Computed values

| Compound | Case | Method | Remark | Result |
|---|---|---|---|---|
| single substitutional Ta impurity in the surface plane of Ti(0001) | - | RPBE on rescaled rev-vdW-DF2 geometries | the same calculation in rev-vdW-DF2 missed its lab check on pure metals; magnetic, but relaxed without spin | ΔE_sub (Ta from Ta(s), Ti to Ti(s)) 0.41 eV |
| sodium–arsenic neutral-atom pair in isolation | lowest-lying state found, measured from the free-atom dissociation limit | scalar-relativistic LDA | not checked against measurements | V(r = 1.1 Å) 36.50 eV; V(r = 1.2 Å) 24.29 eV; V(r = 1.3 Å) 16.58 eV; V(r = 1.4 Å) 11.53 eV; V(r = 1.5 Å) 8.098 eV; V(r = 1.6 Å) 5.724 eV |
| clean Mo(110) surface | reaction HfCl4 → HfCl3* + Cl* at a full inhibitor layer of ethanol (bound by EtOH → C2H5O* + ½ H2; 5.9 per nm²), in-plane cell area 1.54 nm² | r2SCAN+rVV10 | not checked against measurements; a higher saddle may lie on the way; from a constrained structure, not a true saddle; includes a rearrangement of the surface; the inhibitors move aside, over an unknown barrier; the top may be a constrained point on the way into the layer | apparent activation energy relative to the separated reactants 0.36 eV; inhibitor-induced shift in transition-state energy (inhibited minus uninhibited surface, each at its best site) 3.54 eV |
| surface reaction SiCl3* → SiCl2* + Cl* on the Si-terminated IrSi(011) surface (axes b < a < c) | - | harmonic transition-state theory on optB88-vdW//rev-vdW-DF2 | the same calculation in rev-vdW-DF2 missed its lab check on barriers | log10 kf(200 °C) in s⁻¹ 12.5; log10 kf(300 °C) in s⁻¹ 12.5; log10 kf(400 °C) in s⁻¹ 12.5; log₁₀(k_−1/s⁻¹), reverse step, per site with θ = 1 for each reacting adsorbate, T = 300 °C 6.6 |
| a-In–Ga–Zn–O with cation ratio In:Ga:Zn = 2:3:1 | H atom (of a hydroxyl; nearest O at 0.981 and 1.86 Å; its O has In at 2.15 Å (which has 6 O), In at 2.24 Å (6 O), In at 2.39 Å (5 O)) at interstitial H (charge +1; as a hydroxyl; nearest metals Ga at 2.6 Å, In at 2.6 Å, Ga at 2.7 Å, In at 2.8 Å and In at 3.0 Å) | LAK on r2SCAN geometries | such values missed their lab check, which had only other elements; a learned potential made the glass | ²H quadrupolar coupling constant (C_Q) 0.243 MHz; asymmetry parameter η of the electric field gradient tensor 0.03 |
| Al-terminated γ-TiAl(110) with one Al atom replaced by Sn at a depth of 2.7 Å | hkl relative to the axes of the 4-atom unit cell | BEEF-vdW on rescaled rev-vdW-DF2 geometries | the same calculation in rev-vdW-DF2 missed its lab check on pure metals | substitutional energy of Sn at the Al site (reference states: crystalline α-Sn and Al) 0.45 eV; segregation energy E_seg with respect to the same type of site at a depth of 5.5 Å (negative if this site is favoured) 0.00 eV |
| a-In–Ga–Zn–O with cation ratio In:Ga:Zn = 2:1:2 | O atom (bonded to 2 In and 1 Zn; 3.53 Å from the defect) at interstitial H (charge -1; as a hydroxyl; nearest metals Zn at 2.6 Å, In at 2.7 Å, In at 2.7 Å, In at 2.8 Å and Zn at 3.0 Å) | LAK on r2SCAN geometries | such values missed their lab check; a learned potential made the glass; metals trap two of the electrons, and in HSE06 such forms are almost never as stable as charge +1; includes a lasting rearrangement of the glass; the sign means little, as η is near 1 | NQCC C_Q for ¹⁷O -4.67 MHz |
| Al:ZrO2, monoclinic P21/c, with Al on 6.25% of cation sites, compensating V_O on 1.56% and uncompensated V_O on 1.56% of O sites | fully relaxed, single Zr30Al2O62 SQS | DFT (r2SCAN) | not checked against measurements | ΔE relative to the polar Pca2_1 phase -26.9 meV per formula unit |
| MgO | C dopant on an O site (C_O), charge 0, spin 1, about D3d symmetry, nucleus: Mg with 5 O at 2.04 to 2.14 Å and 1 C at 2.18 Å, 2.18 Å from the atom with the most spin, mean of 6 alike | hybrid DFT (HSE06) | the isotropic part lacks core polarization | ²⁵Mg HFC principal component Aii (smallest in magnitude) -3.02 MHz; intermediate-magnitude principal value of the ²⁵Mg hyperfine tensor -3.13 MHz; largest-magnitude ²⁵Mg A-tensor eigenvalue -6.12 MHz |
| dissociation of adsorbed NH2 into NH* and H* on Si-terminated t-MoSi2(112) (tetragonal) | - | r2SCAN+rVV10//rev-vdW-DF2 | the same calculation in rev-vdW-DF2 missed its lab check | energy barrier for the surface reaction from the adsorbed initial state 1.74 eV |
| an isolated pair of neutral Be and Os atoms | lowest electronic state found, relative to the separate atoms | scalar-relativistic MP2 | not checked against measurements; lacks spin-orbit coupling, which matters here | V(r = 1.3 Å) 7.584 eV; V(r = 1.4 Å) 3.659 eV; V(r = 1.5 Å) 1.198 eV; V(r = 1.6 Å) -0.289 eV |
| wz-Al0.67Sc0.33N with a cation-site La concentration of 16.7% | (0001) film, +3% biaxial strain, one Al24Sc16La8N48 SQS | DFT (LDA) | not checked against measurements | lattice parameter a 3.493 angstrom; c lattice parameter 4.878 angstrom |